First-principles data

Formula & System & Theory & Remark & Result \\
\hline
hydroxylated α-Al2O3(0001), with 15.3 bridging OH per nm² & band of the bend of OH bonded to two Al (one mode per cell) at the reacting site before the step O-MoF5* + H2O → O-MoF4(OH)* + HF (earlier: MoF6 binds at O-H and loses F as HF), 1.4 nm² cell & r²SCAN+rVV10 & such values missed their lab check in r2SCAN+rVV10; less sure, as it couples to atoms that were held & harmonic wavenumber 896 cm-1 \\
α-cristobalite SiO2(101) with 4.9 Cl per nm² & reaction Mo(CO)6 → Mo(CO)5* + CO, 1.63 nm² cell & r²SCAN+rVV10 & this method missed its lab check on barriers & activation barrier (from the adsorbed state) 1.51 eV; transition-state energy (relative to the separated reactants) 1.04 eV \\